DFT (r2SCAN) gives Re2CoRuOs4 (Amm2) a shear modulus G of 234.3 GPa and an elastic modulus of 587 GPa.
r2SCAN+U+rVV10 predicts that MnMoBr$_5$ (C222$_1$) has a magnetic moment per atom of 0.00 μB per atom.
DFT (r2SCAN) predicts that Ba2Pt2Zn (I4/mmm) has an E$_f$ of -0.60 eV atom⁻¹.
the learned potential PET-OMATPES, at its own relaxed structure and not DFT's predicts that Tl$_2$CoI$_3$F (Cm) has a volume after relaxation with a machine learning potential of 40.48 Å^3/atom, a MLFF-predicted E$_{form}$ after MLFF relaxation of -0.911 eV atom⁻¹ and a ΔE$_{MLIP}$ vs. competing phases (all phases MLIP-relaxed) of 89 meV atom⁻¹.